formula  case  method  remark  thermodynamic transition level ε(+1/-1) referenced to the valence band maximum of monoclinic HfO₂ [eV]
(V_O + F) near the interface of amorphous SiO₂ with overlying monoclinic HfO₂(001)  0.7 Å from interface 1, on the monoclinic HfO₂ side  TASK  one site in one model; its rebonding leaves an atom further out short of a bond; the same calculation in HSE06 missed its lab check  4.55